With ωB97X-D3(BJ), we obtain for the transition state of the gas-phase ligand exchange TiCpCl3 + AlCl3 → TiCl4 + AlCpCl2 (singlet reaction channel) a r(Ti–C) for the bond being broken of 2.31 angstrom, a Mayer bond order (MBO) of the Ti–C bond being broken of 1.28, a r(Al–Cl) for the bond being broken of 2.14 angstrom, a Mayer bond order (MBO) of the Al–Cl bond being broken of 0.94, a forming Ti–Cl bond length of 2.74 angstrom and a MBO of the forming Ti–Cl bond of 0.39.